r2SCAN gives CdHo<sub>4</sub>S<sub>2</sub> in Cmcm a bulk modulus B<sub>0</sub> of 79 GPa.

r2SCAN gives BaTl<sub>2</sub>O<sub>2</sub> in R-3m a bulk modulus B<sub>0</sub> of 29 GPa.

r2SCAN gives Al<sub>2</sub>RbGe<sub>2</sub> in P-3m1 a bulk modulus B<sub>0</sub> of 39 GPa.

r2SCAN gives AcSnO in P4/nmm a bulk modulus B<sub>0</sub> of 60 GPa.

r2SCAN predicts that Ir<sub>3</sub>V in Pm-3m has a bulk modulus B<sub>0</sub> of 349 GPa.

r2SCAN+rVV10 predicts that CuNaS<sub>2</sub> in Pnnm has a bulk modulus B<sub>0</sub> of 40 GPa.

r2SCAN gives spinel Rh<sub>2</sub>MgO<sub>4</sub> a bulk modulus B<sub>0</sub> of 188 GPa.

r2SCAN gives CuPbO<sub>2</sub> in Imma a bulk modulus B<sub>0</sub> of 96 GPa.

r2SCAN+rVV10 gives ordered In<sub>0.875</sub>Al<sub>0.125</sub>Sb in F-43m a bulk modulus B<sub>0</sub> of 47 GPa.

r2SCAN gives Ni<sub>3</sub>TlS<sub>3</sub> in P6<sub>3</sub>/m a bulk modulus B<sub>0</sub> of 38 GPa.

r2SCAN+rVV10 predicts that Nb<sub>2</sub>C in P-3m1 has a bulk modulus B<sub>0</sub> of 235 GPa.

r2SCAN gives Sn<sub>6</sub>Rh<sub>4</sub>Sm in I-42m a bulk modulus B<sub>0</sub> of 120 GPa.